Calculated properties

Cs4BiFeO6 (Pmmn, No. 59) by r2SCAN+U → computed lowest direct bandgap 1.53 eV, computed E_gap with SO coupling 1.55 eV
CdV2O6 (Cmce) by r2SCAN+D4 → computed lowest direct bandgap 3.02 eV